Computed values

At the r2SCAN+rVV10 level, the ligand transfer O* + SO2Cl2 → O-SO2Cl* + Cl*, which hands Cl to a top In atom (originally bonded to 5 O) on bare bixbyite-type In₂O₃(111) (in-plane supercell area: 1.78 nm2) (remark: the ligand ends on another atom) shows a Cl-In distance in the product between the atoms that were meant to bond of 4.30 Å and a d_S-O (new bond, product) of 1.54 Å.